| formula | space group | system | functional | remark | result |
|---|---|---|---|---|---|
| gas-phase protolysis of nickel acetylacetonate, Ni(acac)2 + HCOOH → Ni(HCOO)(acac) + Hacac | - | Hacac: acetylacetone (enol), acac: acetylacetonate | ωB97X-D3(BJ) | - | H-O distance (new bond in the second product) 1.01 Å; H-O Mayer bond order (new bond in the second product) 0.86 |
| amorphous SiO2 of ordinary density, built by bond switching | - | one HF molecule, at one cell's lowest site, centred 2.7 Å from the nearest atom of the undisturbed glass, closest contact H to O 1.76 Å | r2SCAN+rVV10 | not checked against measurements; the glass is a bond-switching model | solution energy (from the free gas, negative if bound) -0.55 eV; zero-point correction to the solution energy 0.07 eV |
| amorphous gallium-zinc oxide (2:1 Ga:Zn) | - | O atom (bonded to 2 Ga and 1 Zn; to 2 Ga and 2 Zn without the defect; 3.59 Å from the defect) at an O vacancy with one H 2.5 Å away (charge -1; as H on metal; the missing O was bonded to 2 Ga and 2 Zn; the metals nearest to the vacant site are Zn at 1.6 Å, Ga at 2.1 Å, Ga at 2.2 Å, Zn at 2.4 Å and Ga at 3.6 Å) | LAK on r2SCAN geometries | such values missed their lab check; a learned potential made the glass; metals trap two of the electrons | quadrupole coupling C_Q of ¹⁷O -2.37 MHz |
| Pbcn HfO2 | - | polar-phase (101) in-plane lattice, ε_∥ = +3%, this phase in its lowest-energy epitaxial orientation | r2SCAN+rVV10 | - | mean Bader charge of Hf 2.74 e; mean Bader charge of O -1.37 e |
| clean Ta(110) | - | ordered monolayer of the carboxylic acid C3H6O2 (R-COOH → RCOO* + ½ H2, R = ethyl), areal density 4.35 nm⁻², 1-molecule supercell | r2SCAN+rVV10 on rev-vdW-DF2 geometries | not checked against measurements | work function of the uncoated surface 5.01 eV |
| Ni(111) with 1.2 I per nm² on its terrace | - | etch step *Ni + *I → NiI(g) (the Ni is an adatom, and takes I from the terrace), 0.83 nm² cell | RPBE//r2SCAN+rVV10 | not checked against measurements | reaction energy (to the adsorbed products, before desorption) -0.01 eV; reaction energy (to the adsorbed product in its lowest form found) -0.12 eV |
| glassy Ta3N5 | - | reaction Ta-N + HBr → Ta-Br + H-N of one molecule with one Ta-N bond, product side, one reacting bond of 2 Å picked for a low-energy TS, attacked Ta centre bearing 5 N, departing N bearing 3 Ta at 113° and 137° to the reacting bond | r2SCAN+rVV10 | a learned potential made the glass; other bonds change too; the molecule splits at another bond first; the attacked bond doesn't fully break | Bader charge of the attacked Ta 2.55 e; Bader charge of the leaving N -1.56 e; Bader charge of the molecule's Br -0.54 e; Bader charge of the transferred H 0.46 e |
| Fe_1 on W(211) | - | - | DFT (PBEsol) | the same calculation in r2SCAN+rVV10 missed its lab check on metal adatoms | adsorption energy from the free atom (negative if bound) -5.516 eV |
| interstitial H in a-InGaZnO4 cooled at a rate of 3 K ps⁻¹ | - | mean across 3 OH sites, each with 1 In and 2 Zn next to its O, Fermi level at the bottom of the conduction band, with respect to ½H2 | HSE06 hybrid DFT | a learned potential made the glass; not checked against measurements | formation energy (charge +1) -0.68 eV |
| Ti(N(CH3)2)4* → Ti(N(CH3)2)3* + N(CH3)2* over Si-terminated C54 TiSi2(111) at 13.2 preadsorbed H per nm² | - | 1.82 nm² of surface per periodic cell | optB88-vdW//rev-vdW-DF2 | the same calculation in rev-vdW-DF2 missed its lab check on clean surfaces' barriers; the surface itself rearranges; the layer rearranges into a lower form than its reference; the layer has a lower arrangement that the search missed; counts from the reactant's rearranged layer; the top may be too high, as its layer is in a higher form than the reactant's; the search may have missed a lower arrangement of the layer; may include a further rebuilding of the surface | activation barrier from the adsorbed reactant 1.66 eV |
| monoclinic zirconium oxide | - | scandium replacing zirconium neighboring nitrogen replacing oxygen, charge +1, at a 3-fold site of O, C1 symmetry, local vibrational mode: the only one, mainly a stretch of O-N | PBEsol at r2SCAN's lattice | its lab check passed, but had no case like this | harmonic wavenumber 1005 cm-1 |
| cubic Ga3AlP4 | P-43m, cubic | copper replacing aluminum, chemically ordered alloy, growth conditions giving the lowest formation energy, Δμ(Cu) = -0.08 eV, Δμ(Al) = -1.28 eV with respect to elemental Cu and Al | r2SCAN with HSE06 band edges | not checked against measurements | formation energy with Fermi level at valence band top (charge +1) 1.52 eV; formation energy with Fermi level at valence band top (charge 0) 1.56 eV; formation energy with Fermi level at valence band top (charge -2) 3.27 eV; formation energy with Fermi level in mid gap 0.98 eV |
| surface reaction NH3(ads) + O(ads) → NH2(ads) + OH(ads) on Rh(111) bearing 9.9 preadsorbed O per nm² | - | 1.01 nm² of surface per periodic cell | harmonic transition-state theory on optB88-vdW//rev-vdW-DF2 | the same calculation in rev-vdW-DF2 missed its lab check on clean surfaces' barriers; the layer rearranges into a higher form than its reference, and a lower one may exist; the search may have missed a lower arrangement of the layer | log10 of the forward rate constant in s⁻¹ (200 °C, per site at unit coverages) -2.1; log10 of the forward rate constant in s⁻¹ (300 °C, per site at unit coverages) 0.5; log10 of the forward rate constant in s⁻¹ (400 °C, per site at unit coverages) 2.4 |
| clean β-Ga2O3(010) slab | - | surface Ga atom (bonded to 5 O; 1.7 Å below the adsorbate-free surface's top heavy atom) beside reacted SiCl4 (split into Cl2Si (on O) and 2 × Cl (on Ga)), 0.73 nm⁻² coverage | PBEsol ΔSCF on r2SCAN+rVV10 geometries | its lab check passed, but had no case like this; the surface is metastable, as it has a lower form; its calibration, in a metal, may not carry over; other products may be lower | core-level Ga 2p3/2 binding energy (from the vacuum level of the adsorbate-free surface, calibrated to one measured line) 1123.69 eV |
| amorphous In-Ga-Zn oxide (In:Ga:Zn = 2:3:1) | - | In atom (bonded to 5 O; 3.93 Å from the defect) at interstitial H (charge -1; as a hydroxyl; nearest metals Ga at 2.4 Å, Ga at 2.5 Å, In at 2.6 Å, Ga at 2.8 Å and In at 3.2 Å) | LAK on r2SCAN geometries | such values missed their lab check, which had only other elements; a learned potential made the glass; the structure isn't a minimum in HSE06; metals trap two of the electrons, and in HSE06 such forms are almost never as stable as charge +1 | quadrupole coupling C_Q of ¹¹⁵In -209 MHz |
| [Ru(C3H4N2)3(H2O)3]3+ in water | - | octahedral, doublet, ligand bound by 3 ring N, protonated at ring N ×3; ligand, in any protonation state: imidazole | B3LYP-D4/C-PCM with 12 explicit outer waters | - | mean bond length from Ru to the ligand's ring N 2.036 Å; mean bond length from Ru to water 2.097 Å; number of hydrogen bonds donated to the outer waters 8; number of hydrogen bonds accepted from the outer waters 0.00 |
| theta-aluminium oxide | - | fluorine replacing oxygen neighboring fluorine replacing oxygen, charge +1, spin 1/2, on the O site with 3 Al at a mean 1.83 Å and the O site with 3 Al at a mean 1.79 Å, about C1 symmetry, nucleus: F with 3 Al at 1.84 to 1.98 Å, part of the defect, 1.9 Å from the atom with the most spin | HSE06 hybrid DFT | this charge is never the stable one; in a test radical the isotropic part was over 25% off the all-electron value | isotropic ¹⁹F hyperfine coupling a 1619 MHz; axial ¹⁹F hyperfine coupling b (A∥ = a + 2b) 120 MHz |
| bare tetragonal SrTiO3(001), TiO2-ended | - | ordered monolayer of the carboxylic acid C11H5F17O2 (R-COOH → RCOO* + H*, R = 1H,1H,2H,2H-perfluorodecyl, H* on a surface anion), 3.3 molecules per nm², 1 per cell | rev-vdW-DF2 | this kind of calculation missed its lab check; such changes were mostly too negative | change in work function on coating (the step in the vacuum level, with no band bending) 0.86 eV |
| AlN | P63mc | cleavage through a sheet of C on Al sites in the (10-10) plane, wurtzite structure, 1.62 C per nm² or 1 per 4 primitive cells of the plane, neutral cell, cut between atomic planes 1.79 Å apart, with Al and N outermost on both sides, with C on the relaxed surface after cleaving | r2SCAN meta-GGA | - | Bader charge of C 1.45 e; shortest C-N distance 1.317 Å; height of C above the outermost host atom -0.79 Å; magnetic moment of C 0.03 μB |
| the reaction Al(N(CH3)2)Cl* → AlCl* + N(CH3)2* on Al/Ru-terminated RuAl(110) | - | - | harmonic transition-state theory on rev-vdW-DF2 | this method missed its lab check on barriers | log10 of the forward rate constant in s⁻¹ (200 °C) 7.6; log10 of the forward rate constant in s⁻¹ (300 °C) 8.4; log10 of the forward rate constant in s⁻¹ (400 °C) 9.0; log10 of the backward rate constant in s⁻¹ (300 °C, per site at unit coverages) 10.5 |
| SiO2 on 4H-SiC(1-100) | - | Si atom (bonded to 3 C at 1.87 to 1.99 Å; 1.9 Å from the defect's centre; 1.8 Å into the 4H-SiC from the interface) at a C vacancy (charge 0; 3.7 Å into the 4H-SiC from the interface) in a stack | HSE06 ΔSCF | atoms' shifts narrowly missed their lab check; one small model of the interface; the frozen core made Si's shifts 12% too large in test molecules | core-level Si 2p binding-energy shift (relative to the same atom without the defect) -0.61 eV |
| NH2 adsorbed on the Mo(110) surface precovered with 1.8 × 10^14 CH2CHCHCH2/cm² | - | 1.12 nm² of surface per periodic cell | optB88-vdW//rev-vdW-DF2 | the same calculation in rev-vdW-DF2 missed its lab check on clean surfaces; the layer has a lower arrangement that the search missed | formation energy (against NH3(g) and H2(g)) -1.28 eV; change in adsorption energy from the clean surface (positive if weaker) -0.01 eV |
| gaseous P(tBu)Cl2 | - | name: (tert-butyl)dichlorophosphine | G0W0@ωB97X-D3(BJ)//ωB97X-D3(BJ) | - | binding energy of occupied level 7 (counted from the highest, with levels of like energy grouped) 13.6 eV; binding energy of occupied level 8 (counted from the highest, with levels of like energy grouped) 13.9 eV; binding energy of occupied level 9 (counted from the highest, with levels of like energy grouped) 14.4 eV; binding energy of occupied level 10 (counted from the highest, with levels of like energy grouped) 14.7 eV; binding energy of occupied level 11 (counted from the highest, with levels of like energy grouped) 15.6 eV; binding energy of occupied level 12 (counted from the highest, with levels of like energy grouped) 16.1 eV |
| the reaction HCl* → Cl* + H* on Ru/Si-terminated CsCl-type RuSi(110) precovered with 3.1 Cl per nm² | - | 0.97 nm² cell | optB88-vdW//rev-vdW-DF2 | not checked against measurements; an adsorbed state may be short-lived | reaction energy (each species adsorbed separately) -0.87 eV |